## Si30B8O72 glass (a borosilicate with cation ratio B:Si = 4:15), reaction Si-O + HCl → Si-Cl + H-O of one molecule with one Si-O bond, for cleavage of one 1.63 Å bond chosen for its low final-state energy, with attack on Si bound to 4 O and the leaving-group O joining 1 B and 1 Si at 137°
PBE0-D3(BJ) on r2SCAN+rVV10 geometries results
remark: the glass is a bond-switching model
calculated HOMO–LUMO gap at Γ of the initial molecule-free cell: 8.28 eV
calculated band gap Eg of the simulation cell (Γ point, pre-reactive complex): 7.76 eV
calculated HOMO–LUMO gap of the transition-state cell at Γ: 7.36 eV
calculated HOMO–LUMO gap of the product cell at Γ: 8.33 eV